Calculated properties

The W$_{Ta}$ defect in Ta$_{4}$CuTe$_{4}$Se$_{4}$ (space group I-4m2) (1 in 8) was studied in MACE-MPA-0 (machine-learned potential), where its substitution energy equals 0.96 eV.
Within r2SCAN+rVV10, Ni substituting for Co in SrVCoP2 (space group I-4m2) (1 in 5) (remark: doubtful: it includes the strain energy of another functional's geometry) is found to have a substitution energy of -0.43 eV.
Within PET-OMAD-S (machine-learned potential), the Te$_{S}$ defect (site 2 of 4) in Zr$_{2}$TiSnS$_{8}$ (space group P2/m) (1 in 16) (remark: doubtful: it includes the strain energy of another functional's geometry) is found to have a substitution energy of 1.11 eV.
The Ge$_{Ti}$ defect in 1T-TiSe$_{2}$ (1 in 9) was studied in r²SCAN (remark: doubtful: it includes the strain energy of another functional's geometry), where its substitution energy equals 3.86 eV.
Within mBEEF, the Lu$_{Sc}$ defect in ScNi$_{2}$Cu$_{4}$ (space group I4/mmm) (1 in 4) (remark: doubtful: it includes the strain energy of another functional's geometry) is found to have a substitution energy of -0.05 eV.
Ag substituting for Pb in PbSn2S3 (space group P-3m1) (1 in 4) was studied in HSE06 (remark: doubtful: it includes the strain energy of another functional's geometry), where its substitution energy equals 0.73 eV.
Within mBEEF, the As$_{Si}$ defect (site 2 of 3) in V$_{3}$CoNi$_{2}$Si$_{3}$ (space group P3m1) (1 in 12) (remark: doubtful: it includes the strain energy of another functional's geometry) is found to have a substitution energy of -0.95 eV.
Within HSE06, the Se$_{S}$ defect (next to 5 Cd and 1 Sn) in Cd$_{3}$SnS$_{4}$ (space group P4/mmm) (1 in 16) is found to have a substitution energy of 0.06 eV.
A vanadium atom occupying a molybdenum lattice site (next to 2 Mo, 6 Si and 4 Ta) in TiMo$_{2}$TaSi$_{4}$ (space group Pmm2) (1 in 8) was studied in PET-MAD-S 1.6 (machine-learned potential), where its substitution energy equals -0.18 eV.
Within LDA, Ge substituting for C (next to 1 Ti and 3 W) in WTiSiC3 (space group P3m1) (1 in 12) (remark: doubtful: it includes the strain energy of another functional's geometry) is found to have a substitution energy of 1.41 eV.
Within LDA, the In$_{Al}$ defect in Y$_{4}$AlS$_{3}$ (space group Cmmm) (1 in 4) (remark: doubtful: it includes the strain energy of another functional's geometry) is found to have a substitution energy of -0.13 eV.
Within HSE06, the Hg$_{Al}$ defect (site 1 of 2) in D022 TiAl$_{3}$ (1 in 27) (remark: doubtful: it includes the strain energy of another functional's geometry) is found to have a substitution energy of 1.40 eV.
The N$_{O}$ defect in Sr$_{2}$ZrAlO$_{6}$ (space group I4/mmm) (1 in 18) was studied in MACE-MPA-0 (machine-learned potential), where its substitution energy equals 4.26 eV.
Within PBEsol, the Pd$_{Cu}$ defect (site 2 of 2) in PtCu$_{3}$ (space group I4/mmm) (1 in 24) is found to have a substitution energy of 0.15 eV.
Within MACE-MPA-0 (machine-learned potential), Cl substituting for Se (8-fold site) in Pd3Se2 (space group Cmcm) (1 in 12) is found to have a substitution energy of 0.43 eV.
Within MACE-MPA-0 (machine-learned potential), the Bi$_{Ta}$ defect in Ba$_{3}$Ta$_{4}$O$_{12}$ (space group Im-3m) (1 in 8) is found to have a substitution energy of 4.05 eV.